Task: estimate the RPBE//rev-vdW-DF2 result for the reaction N2H4* → 2 NH2* on Mo(321) precovered with 1.2 PhEt per nm² (1.67 nm² cell, PhEt: ethylbenzene).
Answer: E<sub>a</sub> from the adsorbed reactant 0.11 eV and E<sub>a</sub> of the reverse step, with the products adsorbed apart as the reference 3.87 eV

Q: What does r2SCAN+rVV10//rev-vdW-DF2 give for the dissociation step *RuCl2(CO)3 → *RuCl2(CO)2 + *CO on Cl/Ru(0001) with 3.9 Cl atoms per nm² already on the surface (supercell area of 1.02 nm²) (remark: the same calculation in rev-vdW-DF2 missed its lab check on clean surfaces' barriers; the layer rearranges into a higher form than its reference, and a lower one may exist; the saddle has no imaginary mode on a rigid slab)?
A: The E<sub>a</sub> from the adsorbed reactant is 0.05 eV.